LDA predicts that H<sub>4</sub>MnO<sub>2</sub>BrCl (#8) (remark: not the ground state; doubtful) has a hole eff. mass (directional harmonic avg.) of 1.979 mₑ.
PBE gives a (110) film of BP (about 10 Å thick, with As for the outermost P) a ⟨d<sub>NN</sub>⟩ of 1.944 angstrom, a separation of the outermost nuclei along the surface normal of 8.670 angstrom and a nearest-neighbour distance from a substitution site to the rest of the slab of 2.005 angstrom.
RPBE+D3 predicts that the point defect V<sub>B</sub> (q = 0) (site 1 of 3) in LaBN<sub>2</sub> (#2) (24-atom cell, from the pure elements) (remark: doubtful: it includes the strain energy of another functional's geometry) has a ΔE<sub>f</sub> of 5.36 eV.
PBEsol gives HfCoNiSi2 (I-4m2) a cell parameter a of 3.688 angstrom and a c of 9.638 angstrom.
LDA predicts that a (110)-oriented surface of chalcopyrite-type ZnGeP<sub>2</sub> (7.8 Å film) (remark: doubtful: it includes the strain energy of another functional's geometry) has a surface formation energy of 0.98 J/m^2.
LDA predicts that a (010)-oriented surface of In<sub>2</sub>GaP<sub>3</sub> (#44) (12.1 Å film) has an ionization potential (IP) of 5.21 eV.
optB88-vdW gives Nb<sub>2</sub>WMoS<sub>8</sub> (#156) (remark: doubtful: it includes the strain energy of another functional's geometry) a ΔE<sub>f</sub> of -1.12 eV/atom.
PBE predicts that ZrN (#194) has an electronic DOS in a window of about ±0.4 eV centered on the Fermi energy of 0.253 states/eV per atom.
revPBE+D3(BJ) gives the point defect V<sub>Al</sub> (q = 0) in NiAs-type AlAs (72-atom cell) (remark: doubtful) an electronic DOS in a window of about ±0.4 eV centered on the Fermi energy of 0.281 states/eV per atom.
In experiments on AgGaSe2 (I-42d), the formation enthalpy is -239.4 kJ/mol (298 K, EMF). TPSS gives chalcopyrite AgGaSe<sub>2</sub> (remark: doubtful: it includes the strain energy of another functional's geometry) a ΔE<sub>f</sub> of -0.41 eV/atom.
PBEsol gives Al<sub>3</sub>In<sub>3</sub>S<sub>7</sub> (#6) (remark: doubtful: the cell and its end members may not have kept one structure) an energy of mixing ΔE<sub>mix</sub> (reference states: In<sub>6</sub>S<sub>7</sub> and Al<sub>6</sub>S<sub>7</sub>, both in space group P21/m) of -13.04 meV atom⁻¹.
In the lab, Pd (fcc, Fm-3m) shows a mean surface energy of 2.1 J/m². BLYP predicts that a (001)-oriented surface of Pd (15.5 Å film) (remark: doubtful: it includes the strain energy of another functional's geometry) has a surface formation energy of 0.94 J/m^2.
HSE06 predicts that SnGeSTe (#160) has a theoretical smallest valence-to-conduction band gap at the same k-point of 0.387 eV.
As measured, the (110) surface of CdTe (F-43m) has an ionisation energy of 5.78 eV ((110) face, photothreshold). PBE predicts that the (110) surface of zinc-blende CdTe (F-43m) (9.2 Å film) has an ionization potential (IP) of 5.25 eV.
rev-vdW-DF2 predicts that a two-dimensional (2D) nanosheet of GeSb<sub>2</sub>Se<sub>2</sub>Te<sub>2</sub> (#160) (1 layer) (remark: doubtful) has a cleaving energy of 0.41 J/m^2.
HSE06@PBE predicts that a (010)-oriented surface of ordered Hf<sub>0.5</sub>Zr<sub>0.5</sub>O<sub>2</sub> (#7) (15.1 Å film) has a theoretical smallest valence-to-conduction band gap at the same k-point of 5.344 eV.
PET-OMAD-S (machine-learned potential) predicts that the point defect Ge<sub>Al</sub> in TiCuAl<sub>4</sub> (#139) (1 in 16) has a substitutional energy of -0.72 eV.
PBE+D4 gives BaS<sub>2</sub> (#15) (remark: doubtful: it includes the strain energy of another functional's geometry) a ΔE<sub>f</sub> of -1.57 eV/atom.
r2SCAN gives the point defect V<sub>S</sub> (q = 0) (site 1 of 3) in ordered MoS<sub>0.75</sub>Se<sub>1.25</sub> (#156) (36-atom cell, from the pure elements) (remark: doubtful: it includes the strain energy of another functional's geometry) a ΔE<sub>f</sub> of 3.20 eV.
HSE06 gives a (0001)-oriented surface of hexagonal diamond Si (9.5 Å film, hydrogen-capped) an EA of 3.48 eV.
r²SCAN+rVV10 gives a (11-20)-oriented surface of CaFCl (#194) (5.9 Å film) an ionization potential (IP) of 6.87 eV.
PBE gives a two-dimensional (2D) nanosheet of B<sub>2</sub>CSe (#160) (1 layer) (remark: doubtful) an ionization potential (IP) of 3.81 eV.
PBE gives a (100)-oriented surface of Co<sub>3</sub>NiCu<sub>2</sub> (#12) (6.2 Å film) a work function φ of 4.98 eV.
r2SCAN gives the point defect V<sub>Ta</sub> (q = 0) (next to 6 Si, 2 Ta and 4 W) in Ta<sub>2</sub>WTiSi<sub>4</sub> (#25) (32-atom cell) an electronic DOS in a window of about ±0.4 eV centered on the Fermi energy of 0.500 states/eV per atom.